MgGeAs$_{2}$ (R$\bar{3}$m, rhombohedral) / r²SCAN+D3(BJ) / average DOS within approximately ±0.2 eV of the Fermi level 0.498 states/eV per atom / mean carrier speed at the Fermi energy 6.261 10⁵ m/s
Nb$_{2}$SrKO$_{6}$ (P4/mmm, tetragonal) / RPBE / average DOS within approximately ±0.2 eV of the Fermi level 0.181 states/eV per atom